First-principles data

| Formula | Functional | Energy from the start [eV] |
|---|---|---|
| Si: the Si(001) surface with 3 Si added, structure 636298 | r2SCAN | -1.29 |
| HfO2: polar orthorhombic HfO2 with 1 Al added, and 1 Hf and 2 O removed, in charge state +1, structure d3f527 | PBEsol | -0.22 |
| GaN: the GaN(10−10) surface with 4 Mg added and 3 Ga removed, structure a82266 | r2SCAN | -1.37 |
| Al2O3: α-Al2O3 with 2 N added and 1 O removed, in charge state −2, structure 3e5bd8 | PBEsol | -0.05 |